{"formula": "(010) In4GaAs4Sb surface", "sg": "#8", "case": "6.5 Å film", "xc": "PBEsol", "electron affinity (EA) [eV]": 4.60}
{"formula": "CuGeO3", "case": "neutral Ge vacancy in a sheet, 30-atom cell", "xc": "r2SCAN+rVV10", "remark": "not the ground state; doubtful", "electron affinity (EA) [eV]": 6.53}
{"formula": "CsAlH2", "sg": "Cmcm", "case": "(100) surface, 14.8 Å film", "xc": "r2SCAN", "electron affinity (EA) [eV]": 1.79}
{"formula": "HfZrS2Se2", "case": "2D sheet", "xc": "mBEEF", "electron affinity (EA) [eV]": 5.28}
{"formula": "(110) wolframite-type magnesium molybdate surface", "sg": "#13", "case": "3.6 Å film", "xc": "r2SCAN+rVV10", "electron affinity (EA) [eV]": 3.22}
{"formula": "thallium astatide (TlAt)", "sg": "#225", "case": "(001) surface, 10.5 Å film", "xc": "LDA", "electron affinity (EA) [eV]": 3.56}
{"formula": "SrPtPoO6", "sg": "P312", "case": "(11-20) surface, 10.8 Å film", "xc": "r2SCAN+D3(BJ)", "electron affinity (EA) [eV]": 5.70}
{"formula": "(11-20) Al4N2PAs surface", "sg": "#156", "case": "3.5 Å film", "xc": "HSE06", "electron affinity (EA) [eV]": 2.78}